Simulation summary

According to PET-OMat-S (machine-learned potential), cubic In3GaN4 (P-43m, No. 215) has a lowest optical phonon at the zone centre (negative if imaginary) of 118.8 cm⁻¹.

At the revPBE level, cubic Co3CdO4 (Pm-3m, No. 221) (remark: not the ground state) shows a lowest optical phonon at the zone centre (negative if imaginary) of -70.59 cm⁻¹.

According to PET-OMat-S (machine-learned potential), spinel In2MnO4 ((001)-plane biaxial strain: +1.5%, cell clamped out of plane) has a lowest optical phonon at the zone centre (negative if imaginary) of 78.57 cm⁻¹.

At the DFT-PBE level, trigonal SnSiP2 (P3m1, No. 156) shows a lowest optical phonon at the zone centre (negative if imaginary) of 70.96 cm⁻¹.

According to DFT-PBEsol, cubic NiScSb (F-43m, No. 216) (constrained to the HoNiSb lattice) has a lowest optical phonon at the zone centre (negative if imaginary) of 163.4 cm⁻¹.

According to SevenNet-0 (machine-learned potential), tetragonal TaScPb2O6 (P4/mmm, No. 123) (constrained to the Ba2ScTaO6 lattice) has a lowest optical phonon at the zone centre (negative if imaginary) of -195.4 cm⁻¹.

According to DFT (r2SCAN), tetragonal B2PN (P-4m2, No. 115) has a lowest optical phonon at the zone centre (negative if imaginary) of 427.8 cm⁻¹.

According to DFT-PBE, cadmium dolomite (CdMgC2O6) (+5.4% shear deformation between [1-100] and [0001]) has a lowest optical phonon at the zone centre (negative if imaginary) of 119.3 cm⁻¹, a mean electronic relative permittivity of 3.066 and a long-wavelength refractive index (mean over directions) of 1.751.

According to MACE-MPA-0 (machine-learned potential), rhombohedral GaCuO2 (R3m, No. 160) has a lowest optical phonon at the zone centre (negative if imaginary) of 84.39 cm⁻¹.

According to DFT-PBEsol, tetragonal ZnMgO2 (P4mm, No. 99) (-1.5% strain applied along the [001] axis) has a lowest optical phonon at the zone centre (negative if imaginary) of 98.92 cm⁻¹, a mean electronic relative permittivity of 4.182, a long-wavelength refractive index (mean over directions) of 2.045 and a birefringence (extraordinary less ordinary index) of -0.042.

At the DFT (r2SCAN) level, L12 Fe3Ga (Pm-3m) shows a lowest optical phonon at the zone centre (negative if imaginary) of 201.6 cm⁻¹.

According to PET-OMat-S (machine-learned potential), CdZnSeTe (P3m1) (-0.5% biaxial strain in the (0001) plane) has a lowest optical phonon at the zone centre (negative if imaginary) of 34.11 cm⁻¹.

According to DFT (r2SCAN), rhombohedral InScN2 (R-3m, No. 166) (-1.5% strain applied along the [0001] axis) has a lowest optical phonon at the zone centre (negative if imaginary) of 144.0 cm⁻¹, a mean electronic relative permittivity of 8.100, a long-wavelength refractive index (mean over directions) of 2.846 and a birefringence (extraordinary less ordinary index) of -0.110.

According to DFT (LDA), MgSc2C2 (P-6m2) (remark: doubtful) has a lowest optical phonon at the zone centre (negative if imaginary) of 119.9 cm⁻¹.

At the DFT-PBEsol level, tetragonal AlAsO4 (I-4, No. 82) (constrained to the AlPO4 lattice) shows a lowest optical phonon at the zone centre (negative if imaginary) of 146.2 cm⁻¹, a mean electronic relative permittivity of 2.506, a long-wavelength refractive index (mean over directions) of 1.583 and a birefringence (extraordinary less ordinary index) of 0.006. When unstrained AlAsO4 (trigonal, P3121) is measured, the refractive index is 1.596 (at 589.6 nm).

According to SevenNet-l3i5 (machine-learned potential), rhombohedral AlAuCdO4 (R3m, No. 160) has a lowest optical phonon at the zone centre (negative if imaginary) of -190.3 cm⁻¹.

According to SevenNet-0 (machine-learned potential), tetragonal ScTiLa2O6 (P4/mmm, No. 123) has a lowest optical phonon at the zone centre (negative if imaginary) of -212.3 cm⁻¹.

According to SevenNet-l3i5 (machine-learned potential), rhombohedral GaScCuO4 (R3m, No. 160) has a lowest optical phonon at the zone centre (negative if imaginary) of 83.60 cm⁻¹.

According to DFT-PBEsol, rutile VO2 (P42/mnm) has a lowest optical phonon at the zone centre (negative if imaginary) of -244.1 cm⁻¹.

At the DFT-PBEsol level, rutile SnO2 (-1.6% biaxial strain parallel to (001)) shows a lowest optical phonon at the zone centre (negative if imaginary) of 85.00 cm⁻¹.

According to MACE-MPA-0 (machine-learned potential), InGaY2N4 (Pm) has a lowest optical phonon at the zone centre (negative if imaginary) of 76.46 cm⁻¹.

At the DFT-PBE level, ilmenite-type TiZnO3 (R-3, No. 148) shows a lowest optical phonon at the zone centre (negative if imaginary) of 126.9 cm⁻¹, a mean electronic relative permittivity of 5.793, a long-wavelength refractive index (mean over directions) of 2.407 and a birefringence (extraordinary less ordinary index) of -0.247.

According to DFT-PBE, Mg4ZrSiO8 (C2/m) has a lowest optical phonon at the zone centre (negative if imaginary) of 105.5 cm⁻¹, a mean electronic relative permittivity of 3.436 and a long-wavelength refractive index (mean over directions) of 1.854.

According to CHGNet 0.3.0 (machine-learned potential), tetragonal CdAs2 (I4_122, No. 98) (+3% biaxial strain parallel to (001)) has a lowest optical phonon at the zone centre (negative if imaginary) of 34.98 cm⁻¹.

At the MACE-MPA-0 (machine-learned potential) level, Ge3Sn3N8 (Pm) shows a lowest optical phonon at the zone centre (negative if imaginary) of 58.92 cm⁻¹.

According to MACE-MPA-0 (machine-learned potential), cubic Ti4CoMgO8 (F-43m, No. 216) has a lowest optical phonon at the zone centre (negative if imaginary) of 123.5 cm⁻¹.

According to DFT-PBEsol, cubic Mg3As2 (Pn-3m, No. 224) has a lowest optical phonon at the zone centre (negative if imaginary) of -49.22 cm⁻¹.

At the DFT-PBE level, orthorhombic AlNaHg2As2 (Ibam, No. 72) shows a lowest optical phonon at the zone centre (negative if imaginary) of -80.60 cm⁻¹.

According to PET-OMAD-S (machine-learned potential), orthorhombic PbBaO3 (Imma, No. 74) (-0.5% strain applied along the [100] axis) has a lowest optical phonon at the zone centre (negative if imaginary) of 62.12 cm⁻¹.

At the PW91 level, tetragonal ZnCdPt2 (P4/mmm, No. 123) shows a lowest optical phonon at the zone centre (negative if imaginary) of 68.86 cm⁻¹.

At the EAM (force field) level, tetragonal PtCoFe6 (P4/mmm, No. 123) shows a lowest optical phonon at the zone centre (negative if imaginary) of 102.1 cm⁻¹.

At the DFT-PBE level, Ga2BAs3 (Imm2) (-3% biaxial strain in the (010) plane, other dimensions held) shows a lowest optical phonon at the zone centre (negative if imaginary) of 68.98 cm⁻¹.